DFT results

formula & space group & method & largest lasting moment of a d shell in the paramagnet [μB] & largest instantaneous moment of a d shell [μB] & mass enhancement of the quasiparticles \\
\hline
Pd$_6$Cu intermetallic & C2/m & PBEsol+DMFT & 0.110 & 0.707 & 1.204 \\
zirconium nickel germanide ZrNiGe$_4$ & P4/mmm & PBEsol+DMFT & 0.018 & 0.983 & 1.026 \\